When aluminum-site silicon complexed with the oxygen vacancy (SiAl–VO) in theta-alumina in C2/m, No. 12 (net charge -1, oxygen site of coordination number 3, defect symmetry C1) is calculated with PBEsol at r2SCAN's lattice, the mean distance from Si to 2 O neighbours (for the defect's Si) is 1.748 Å.
We ran r2SCAN meta-GGA on oxygen-site fluorine complexed with the oxygen vacancy (FO–VO) in bromellite (beryllium oxide) (most stable geometry for each charge state) (remark: not checked against measurements) and found that its lowest principal value of the elastic dipole (positive if it expands the crystal) (charge 0) is -3.1 eV, its middle principal value of the elastic dipole (positive if it expands the crystal) (charge 0) is 0.1 eV and its highest principal value of the elastic dipole (positive if it expands the crystal) (charge 0) is 10.2 eV.